| Compound | Theory | Remark | log₁₀ of the upper limit on doping in cm⁻³ |
|---|---|---|---|
| GaSb, doped with 10^20.15 cm⁻³ Zn, grown at 700 °C with anion share 0.75 | VASP (PBEsol) | in holes, at the solubility limit | 20.75 |